Computed values

Task: estimate the r2SCAN+rVV10 result for oxygen-deficient Al-doped rutile TiO$_2$ (2 Ti-site Al and 1 O vacancy in 16 f.u.) (lowest arrangement found, (101) film at +2% biaxial strain, space group P1, the ideal rutile cell's axes) (remark: not checked against measurements; the rutile cell can't hold a distortion that may lower it; for one orientation of the dopants; undoped rutile TiO2 comes out much too soft; includes local shifts around the defects).
Answer: average polar shift of Ti in the a direction 0.019 Å, site-averaged Ti polar displacement δ$_b$ 0.024 Å and mean Ti polar displacement ⟨u$_c$⟩ 0.039 Å

Q: What does LDA give for Ga-doped rutile TiO$_2$ (3 Ga on Ti sites and 1 on interstitial sites per 12 f.u.) (lowest arrangement found, stress-free, space group P1, the ideal rutile cell's axes a ≤ b) (remark: not checked against measurements; the rutile cell can't hold a distortion that may lower it; undoped rutile TiO2 comes out much too soft; includes local shifts around the defects)?
A: The average polar shift of Ti in the a direction is 0.021 Å, the site-averaged Ti polar displacement δ$_b$ is 0.006 Å, the mean Ti polar displacement ⟨u$_c$⟩ is 0.034 Å and the ionic polarisation (point-charge model, formal valences) is 6.5 μC/cm².

Q: What does PBEsol give for the 8-formula-unit perovskite SrTiO$_3$ cell containing 1 Ti in place of Sr and 1 vacant Sr site (lowest arrangement found, stress-free, space group P1, pseudocubic axes a ≤ b ≤ c) (remark: not checked against measurements; functionals give different space groups; omits the quantum motion that keeps real SrTiO3 non-polar; includes local shifts around the defects)?
A: The average polar shift of Ti in the a direction is 0.011 Å, the site-averaged Ti polar displacement δ$_b$ is 0.073 Å and the mean Ti polar displacement ⟨u$_c$⟩ is 0.308 Å.

Q: What does PBEsol give for perovskite SrTiO3 ((001) film clamped to the lattice of SrRuO3, space group Cc, pseudocubic axes a ≤ b) (remark: not checked against measurements; functionals disagree on how polar it is; its symmetry isn't settled; omits the quantum motion that keeps real SrTiO3 non-polar)?
A: The average polar shift of Ti in the a direction is 0.059 Å, the site-averaged Ti polar displacement δ$_b$ is 0.059 Å and the mean Ti polar displacement ⟨u$_c$⟩ is 0.040 Å.

Q: What does PBEsol give for a SrTiO$_3$–SrSnO$_3$ perovskite superlattice with (111) orientation (2 and 2 cation planes in turn, stress-free, space group Pc, pseudocubic axes a ≤ b ≤ c) (remark: not checked against measurements; omits the quantum motion that keeps real SrTiO3 non-polar)?
A: The average polar shift of Ti in the a direction is 0.005 Å, the site-averaged Ti polar displacement δ$_b$ is 0.001 Å, the mean Ti polar displacement ⟨u$_c$⟩ is 0.001 Å and the ionic polarisation (point-charge model, formal valences) is 0.7 μC/cm².

Task: estimate the PBEsol result for Ba-site-substituted BaTiO$_3$ in the perovskite structure (3 Ca per 8 f.u.) (one quasi-random cell, stress-free, space group Pmm2, pseudocubic axes a ≤ b ≤ c) (remark: not checked against measurements; the perovskite cell's tilts and polarity may come from its cation order; includes local shifts around the defects).
Answer: average polar shift of Ti in the a direction 0.000 Å, site-averaged Ti polar displacement δ$_b$ 0.000 Å and mean Ti polar displacement ⟨u$_c$⟩ 0.212 Å

Q: What does LDA give for rutile-structured TiO$_2$ with 1 lanthanum substituted for titanium and 1 interstitially incorporated hydrogen per 16 formula units (lowest arrangement found, stress-free, space group P1, the ideal rutile cell's axes a ≤ b) (remark: not checked against measurements; the rutile cell is partly reconstructed; the rutile cell can't hold a distortion that may lower it; undoped rutile TiO2 comes out much too soft; includes local shifts around the defects)?
A: The average polar shift of Ti in the a direction is 0.004 Å, the site-averaged Ti polar displacement δ$_b$ is 0.024 Å and the mean Ti polar displacement ⟨u$_c$⟩ is 0.028 Å.

Task: estimate the r2SCAN+rVV10 result for Ti-site-substituted BaTiO$_3$ in the perovskite structure (6 Sn per 8 f.u.) (one quasi-random cell, stress-free, space group P4mm, pseudocubic axes a ≤ b ≤ c) (remark: not checked against measurements; includes local shifts around the defects).
Answer: average polar shift of Ti in the a direction 0.000 Å, site-averaged Ti polar displacement δ$_b$ 0.000 Å, mean Ti polar displacement ⟨u$_c$⟩ 0.150 Å and ionic polarisation (point-charge model, formal valences) 6.2 μC/cm²

Task: estimate the PBEsol result for anatase TiO2 with 1 Sc for Ti and 1 Ta for Ti in 16 formula units (lowest arrangement found, stress-free, space group Pmm2, the ideal anatase cell's axes a ≤ b) (remark: not checked against measurements; includes local shifts around the defects).
Answer: average polar shift of Ti in the a direction 0.000 Å, site-averaged Ti polar displacement δ$_b$ 0.000 Å, mean Ti polar displacement ⟨u$_c$⟩ 0.001 Å and ionic polarisation (point-charge model, formal valences) 0.3 μC/cm²

Q: What does PBEsol give for La/Al co-doped CaTiO$_3$ perovskite (3 La replacing Ca and 3 Al replacing Ti per 8 f.u.) (one quasi-random cell, stress-free, space group P1, pseudocubic axes a ≤ b ≤ c) (remark: not checked against measurements; the perovskite cell's tilts and polarity may come from its cation order; includes local shifts around the defects)?
A: The average polar shift of Ti in the a direction is 0.000 Å, the site-averaged Ti polar displacement δ$_b$ is 0.029 Å and the mean Ti polar displacement ⟨u$_c$⟩ is 0.044 Å.

Q: What does r2SCAN+rVV10 give for (Lu, H) co-doped anatase TiO$_2$ (1 Lu_Ti + 1 H_i in 8 f.u.) (lowest arrangement found, stress-free, space group Cm, the ideal anatase cell's axes a ≤ b) (remark: not checked against measurements; includes local shifts around the defects)?
A: The average polar shift of Ti in the a direction is 0.000 Å, the site-averaged Ti polar displacement δ$_b$ is 0.036 Å and the mean Ti polar displacement ⟨u$_c$⟩ is 0.028 Å.

Task: estimate the PBEsol result for Sr$_3$Ti$_2$O$_7$ in the Ruddlesden-Popper structure with lanthanum and sodium dopants on strontium sites (1 La and 1 Na in 2 formula units) (lowest arrangement found, stress-free, space group P1, the ideal Ruddlesden-Popper cell's axes a ≤ b) (remark: not checked against measurements; includes local shifts around the defects).
Answer: average polar shift of Ti in the a direction 0.004 Å, site-averaged Ti polar displacement δ$_b$ 0.013 Å and mean Ti polar displacement ⟨u$_c$⟩ 0.059 Å